formula & space group & case & theory & coherence fraction κ$_{C}$/κ$_{L}$ at 600 K (MLIP, BTE) [%] & four-phonon scattering fraction for heat-carrying phonons at 600 K (BTE, MLIP) [%] & phonon mean-free-path at a normalised accumulated thermal conductivity of 0.5 at 600 K (Peierls–Boltzmann equation, ML interatomic potential) [nm] & BTE-calculated a-axis lattice thermal conductivity κ$_{L}$ at T = 600 K using a machine learning potential (MLP) [W/(m·K)] & lattice thermal conductivity along the b axis at 600 K from the Boltzmann transport equation with a machine-learning potential [W/(m·K)] & κ$_{L}$ along c at 600 K (MLIP-BTE) [W/(m·K)] \\
\hline
monoclinic Y$_{2}$O$_{2}$(O$_{2}$) & No. 12 & temperature: 600 & Boltzmann equation in PET-MAD, on a structure that the potential relaxed and DFT didn't & 3.97 & 7.2 & 15.0 & 8.57 & 8.28 & 6.69 \\